Simulation summary

Compound & System & Method & Remark & Result \\
\hline
amorphous Ga-Zn oxide (Ga:Zn = 1:1) & Zn atom (bonded to 5 O; to 4 O without the defect; 3.26 Å from the defect) at an O vacancy holding two H (charge +2; as one H on metal and a hydroxyl; the missing O was bonded to 2 Ga and 1 Zn; nearest metals Ga at 1.5 Å, Zn at 2.4 Å, Ga at 2.5 Å, Zn at 3.1 Å and Zn at 3.3 Å) & LAK on r2SCAN geometries & such values missed their lab check; a learned potential made the glass & nuclear quadrupole coupling constant C_Q of ⁶⁷Zn -10.9 MHz \\
amorphous Ga-Zn oxide (Ga:Zn = 1:5) & Zn atom (neighbours O at 1.91, 1.98, 2.01 and 2.10 Å; nearest metal Zn at 2.71 Å; 2.88 Å from the defect) at interstitial H (charge +1; as a hydroxyl; nearest metals Zn at 2.4 Å, Zn at 2.5 Å, Zn at 2.5 Å, Zn at 2.6 Å and Zn at 2.8 Å) & LAK on r2SCAN geometries & such values missed their lab check; a learned potential made the glass; includes a lasting rearrangement of the glass & nuclear quadrupole coupling constant C_Q of ⁶⁷Zn -23.7 MHz; EFG tensor asymmetry 0.48 \\